Computed values

a-SiOₓ (x = 1.75, Si40O70 model), one H2O molecule, diffusion bottleneck of a single cell, in an Si7O6 ring, centered 2.37 Å from the closest atom of the guest-free glass, closest contact d(H–O) = 1.94 Å; r²SCAN+rVV10 (remark: the glass is a bond-switching model); distance covered in the barrier-crossing hop 3.1 angstrom; greatest start-to-end displacement of an atom of the glass matrix in the activated hop 0.3 angstrom; E_TS − E(shallower site) for that single hop at coarser settings 0.18 eV; saddle-point energy of that single hop relative to its lower-energy endpoint (lower-precision settings) 0.43 eV